Simulation summary

## anatase (titanium dioxide), interstitial lanthanum diffusion, path: the lowest for long-range travel within one plane, charge +3
DFT-r2SCAN results
remark: a rival form or path lies close; it may have changed its form; not checked against measurements
diffusion barrier at -1.5% volume change under isotropic (hydrostatic) strain: 1.263 eV
E_m at -2% biaxial (001) in-plane strain: 1.397 eV
E_m at +2% biaxial (001) in-plane strain: 1.380 eV